Compound  Space group  Case  Functional  Remark  Result
ordered Hf₀.₅Zr₀.₅O₂  Pc  O vacancy defect complexed with a substitutional Ta impurity at the Hf site, polar orthorhombic phase, Hf and Zr in alternate (001) planes, charge 0, spin 1/2, on the O site with 2 Hf and 2 Zr at a mean 2.19 Å, about C1 symmetry, nucleus: Ta with 6 O at 2.03 to 2.18 Å, part of the defect and with the most spin  HSE06  transition-metal guests' couplings missed their lab check; the orbital term is left out, and may be large; the isotropic part lacks core polarization; in a test radical the isotropic part was over 25% off the all-electron value  axial ¹⁸¹Ta hyperfine coupling b (A∥ = a + 2b) -59.4 MHz
hydroxylated m-ZrO₂(1̄11) slab with 4.5 bridge-bonded OH per nm² of surface  -  surface Zr atom (bonded to 6 O, and to O of the adsorbate; 1.3 Å below the adsorbate-free surface's top heavy atom) beside the adsorbed product of the step O-Hf(NEtMe)3* + H2O → O-Hf(NEtMe)2(OH)* + HNEtMe (earlier: Hf(NEtMe)4 binds at O-H and loses NEtMe as HNEtMe), coverage 0.75 × 10¹⁴ cm⁻²  r²SCAN ΔSCF on r²SCAN+rVV10 geometries  its lab check passed, but had no case like this; its calibration, in a metal, may not carry over; the product may have lower forms; less sure, as electrons probably drifted into a level that the hole pulls down; less sure for a transition metal in a compound  core-level Zr 3d5/2 binding energy (from the vacuum level of the adsorbate-free surface, calibrated to one measured line) 186.39 eV